At the PBEsol level, As substituting for N in PtRhSr₂N in P4/mmm (1 in 6) shows a substitutional energy of 2.56 eV. According to PBEsol, W substituting for Ta in Ta₂Zr₃C₅ in C2/m (1 in 6) has a substitutional energy of 1.54 eV. According to HSE06, Cu substituting for Nb in strontium aluminum niobate (Sr₂AlNbO₆) in Fm-3m (1 in 4) (remark: doubtful: it includes the strain energy of another functional's geometry) has a substitutional energy of 13.41 eV. At the vdW-DF2 level, Pt substituting for Co (site 2 of 3) in CuCo₅Ti₆ in Immm (1 in 10) (remark: doubtful: it includes the strain energy of another functional's geometry) shows a substitutional energy of -0.57 eV. At the r2SCAN+D3(BJ) level, Si substituting for Se in 1T-VSe2 in P-3m1 (1 in 18) (remark: doubtful: it includes the strain energy of another functional's geometry) shows a substitutional energy of 2.68 eV. According to HSE06, vanadium substituting for Cr in Al₂CuCr in P4/mmm (1 in 8) (remark: doubtful) has a substitutional energy of -0.75 eV. At the AM05 level, Mo substituting for Si in Hf₃Si₂ in P4/mbm (1 in 12) (remark: doubtful: it includes the strain energy of another functional's geometry) shows a substitutional energy of 3.65 eV. According to HSE06+D3(BJ), Te substituting for S (site 2 of 3) in Ga6Al2Se5S3 in P3m1 (1 in 9) (remark: doubtful: it includes the strain energy of another functional's geometry) has a substitutional energy of 0.89 eV.